First-principles data

compound	space group	theory	density of states within about 0.2 eV of the Fermi energy [states/eV per atom]	Hill shear modulus [GPa]	isotropic Young's modulus in the Voigt–Reuss–Hill (VRH) scheme [GPa]	stiffness matrix element C11 [GPa]	stiffness matrix element C12 [GPa]	stiffness matrix element C13 [GPa]
tetragonal LaSn₂Sb	#123	DFT-PBEsol	0.604	26.56	69.88	93.82	55.79	48.06